Computed values

According to PET-OMat-S (machine-learned potential), AlIn2Ga3N6 (space group C2/m) (remark: doubtful: the cell and its end members may not have kept one structure) has a ΔE_mix vs. R-3m InGaN2 and R-3m AlGaN2 of 45.77 meV/atom.